Computed values

Experiment gives MnAl (τ, P4/mmm) an ordered moment of 1.94 μB (for Mn). When MnAl (P4/mmm, tetragonal) (parallel magnetic moments) is calculated with WC, the DOS within ~0.4 eV of EF is 0.583 states/eV per atom, the spin polarisation near the Fermi level is -40.60 % and the maximum local spin moment is 2.279 Bohr magnetons.